Computed values

| Compound | Case | Method | Minimum bond length from adsorbed-species aluminum to surface nickel [angstrom] | Shortest aluminum-aluminum bond from adsorbate to surface [angstrom] | Longest aluminum-carbon bond length in the adsorbate [angstrom] | Longest carbon-hydrogen bond length in the adsorbate [angstrom] |
|---|---|---|---|---|---|---|
| Al(CH3)2 adsorbed on Al/Ni-terminated NiAl(110) precovered with 3.2 CH2CHCH2 per nm² | 0.94 nm² cell | rev-vdW-DF2 | 2.44 | 2.86 | 2.02 | 1.11 |